First-principles data

GaN(10-10), with one NH2 on each top Ga and one H on each top N, etch step *Ga + *NH2 + HCl(g) + H2O(g) → *Ga-Cl + H2O(g) + NH3(g) (HCl turning NH2 into NH3, with H2O as the proton's relay), 0.99 nm² cell by r2SCAN+rVV10 (remark: the saddle covers only a later part of the step) -> Ga-Cl distance at the transition state (a bond that the reaction forms) 2.79 Å, O-H distance at the transition state (a bond that the reaction forms) 0.97 Å, N-H distance at the transition state (a bond that the reaction forms) 1.01 Å, Cl-H distance at the transition state (a bond that the reaction breaks) 2.20 Å, O-H distance at the transition state (a bond that the reaction breaks) 4.16 Å, N-Ga distance at the transition state (a bond that the reaction breaks) 2.29 Å